Simulation summary

| formula | symmetry | case | functional | electron affinity [eV] |
|---|---|---|---|---|
| C22H34Co2N2O20(10-1) surface | P-1, triclinic | terminated by CoO2 over H, from the bulk band edges | hybrid DFT (HSE06) | 3.0 |
| stannite CuZn2InSe4(110) surface | - | terminated by CuInSe2 over Se, from the bulk band edges | DFT (r2SCAN) | 4.5 |
| La2ScAlS6(010) surface | P21/c, monoclinic | terminated by S over S and La, from the bulk band edges | DFT (r2SCAN) | 4.1 |
| LaY15O24 | C2 | (001) surface, ending in YO2 over O, from the bulk band edges | hybrid DFT (HSE06) | 0.3 |
| weberite-type La3TaO7(110) surface | - | terminated by half a layer of O over 2 O and La, from the bulk band edges | hybrid DFT (HSE06) | 1.3 |
| BiB2O4F(10-10) surface | P32, trigonal | terminated by O over BiF (out of BiF2) and B, from the bulk band edges | hybrid DFT (HSE06) | 2.5 |
| CrNbO4(110) surface | C2/m, monoclinic | terminated by O over O and Cr, from the bulk band edges | hybrid DFT (HSE06) | 3.5 |
| Ag2CdSnTe4(110) surface | I-42m, tetragonal | terminated by CdSnTe2 over Ag2Te2, from the bulk band edges | hybrid DFT (HSE06) | 4.7 |
| Lu2Ti2O7(110) surface | C2/m, monoclinic | terminated by O over O and Lu, from the bulk band edges | DFT (r2SCAN) | 3.3 |
| Tl2HgSnSe4(100) surface | I-42m, tetragonal | terminated by 2 Se over Tl2HgSn, from the bulk band edges | hybrid DFT (HSE06) | 4.3 |
| SrMgB2O5(10-1) surface | P21/c, monoclinic | terminated by half a layer of Sr over Mg, O, O, O, B4O4, O, O, O, Mg and 2 Sr, from the bulk band edges | DFT (r2SCAN) | -0.5 |
| BaTi2O5(100) surface | C2, monoclinic | terminated by O over TiO, from the bulk band edges | hybrid DFT (HSE06) | 3.2 |
| C7H7NO5U(001) surface | P-1, triclinic | terminated by 2 H over H, from the bulk band edges | r2SCAN+rVV10 | 3.7 |
| Pb5ZrTi4O15 | Cmm2 | (130) surface, ending in PbO over O, from the bulk band edges | DFT (r2SCAN) | 3.2 |
| Ba2TaO5(101) surface | Pnma, orthorhombic | terminated by 2 O over Ba, from the bulk band edges | hybrid DFT (HSE06) | 4.0 |
| BaCuTeF(102) surface | P4/nmm, tetragonal | terminated by CuF over BaTe, from the bulk band edges | hybrid DFT (HSE06) | 2.2 |
| ordered Hg0.25Zn0.75Te(110) surface | Pmn21, orthorhombic | terminated by HgTe over ZnTe, from the bulk band edges | r2SCAN+rVV10 | 4.0 |
| RbLiBr2 | Cmcm | (001) surface, ending in half a plane of Br over RbLiBr, from the bulk band edges | hybrid DFT (HSE06) | 2.3 |
| PtGeSe(021) surface | Pca21, orthorhombic | terminated by Se over Pt, Se, half a layer of Ge, Pt and Se, from the bulk band edges | hybrid DFT (HSE06) | 4.6 |
| monoclinic Sr2CoWO6(001) surface | - | terminated by O over 2 Sr, from the bulk band edges | hybrid DFT (HSE06) | 0.9 |
| YAg(CO3)2(11-1) surface | C2/c, monoclinic | terminated by O over CO, O, Ag, O and YCO2, from the bulk band edges | DFT (r2SCAN) | 4.6 |
| L21 Ru2TiSi(111) surface | - | terminated by Ti over Ru, from the bulk band edges | DFT (r2SCAN) | 2.7 |
| beta-La2WO6(001) surface | P212121, orthorhombic | terminated by O over O and 2 O, from the bulk band edges | hybrid DFT (HSE06) | 1.8 |
| ordered CuIn0.5Ga0.5Se2(103) surface | I-42m, tetragonal | terminated by half a layer of Cu over Se, from the bulk band edges | hybrid DFT (HSE06) | 4.7 |